{"compound": "Hf3Sn", "space_group": "Pm-3n", "method": "HSEsol", "density of states within about 0.4 eV of the Fermi level [states/eV per atom]": 0.892}
{"compound": "MoTi5C4Si2", "space_group": "P3m1", "method": "r2SCAN meta-GGA", "density of states within about 0.4 eV of the Fermi level [states/eV per atom]": 0.302}
{"compound": "Ni5 Si1", "space_group": "C2/m", "method": "WC", "density of states within about 0.4 eV of the Fermi level [states/eV per atom]": 1.303, "largest spin moment on one atom [μB]": 0.000}
{"compound": "S3 Se3 Sn5 Zn1", "space_group": "R3", "system": "on the lattice of Cd5ZnS3Se3", "method": "DFT-LDA", "density of states within about 0.4 eV of the Fermi level [states/eV per atom]": 0.338}
{"compound": "Bi1 Ga1", "space_group": "P4/nmm", "system": "on the lattice of InBi", "method": "r2SCAN meta-GGA", "remark": "doubtful: it relaxed to a cell whose proportions differ from the given one's by over 8%", "density of states within about 0.4 eV of the Fermi level [states/eV per atom]": 0.450}
{"compound": "MgTi2O4", "space_group": "Fd-3m", "system": "-1% uniaxial strain along [001]", "method": "DFT-LDA", "density of states within about 0.4 eV of the Fermi level [states/eV per atom]": 0.579}
{"compound": "Bi1 Ga6 N2 P2 Sb1", "space_group": "P1", "method": "r2SCAN meta-GGA", "density of states within about 0.4 eV of the Fermi level [states/eV per atom]": 0.129, "highest zone-centre vibration of the computed cell [cm⁻¹]": 578.1, "energy of mixing from Ga3NPSb and Ga3NPBi in the Cm structure [meV/atom]": 2.685}
{"compound": "Hf1 N6 Ti3 Zr2", "space_group": "C2/m", "method": "r²SCAN+rVV10", "density of states within about 0.4 eV of the Fermi level [states/eV per atom]": 0.382, "energy of mixing from HfTiN2 and ZrTiN2 in the R-3m structure [meV/atom]": 0.024}